monoclinic Ag2TaPO6 [#12] by HSE06 → mean distance from the Ta site to its 2 nearest neighbours 1.844 Å
TaOI3 [C2/m] by r²SCAN+D3(BJ) → mean distance from the Ta site to its 2 nearest neighbours 1.938 Å